Simulation summary

When CaLaCo4Ge4 (P4/mmm) is calculated with HSE06 hybrid DFT, the formation energy is -0.3 eV per atom.
When PdRh3Ni4As2P2 (P1) is calculated with r2SCAN meta-GGA, the volume is 13 Å³ per atom.